Q: What does DFT (r2SCAN) give for a neutral Si vacancy (5-fold site) in ThRhSi3 in I4mm (25-atom cell)?
A: The avg. 1NN radial relaxation around the defect (+ outward, − inward) is 0.151 Å and the maximum atomic displacement in the host lattice is 0.212 Å.